{"formula": "Ge1 Pb3 Te8", "sg": "P422", "xc": "DFT-r2SCAN", "formation energy [eV/atom]": -0.16}
{"formula": "Sb3 Si1 V2", "sg": "P-4m2", "xc": "SevenNet-l3i5 (machine-learned potential)", "formation energy [eV/atom]": -0.02}
{"formula": "Co2 Mo2 Ni1 Pt1", "sg": "P4/mmm", "xc": "PET-OMat-S (machine-learned potential)", "formation energy [eV/atom]": 0.10}
{"formula": "As6 Ge1 Sn5", "sg": "Cm", "xc": "optB86b-vdW", "remark": "doubtful: it includes the strain energy of another functional's geometry", "formation energy [eV/atom]": -0.04}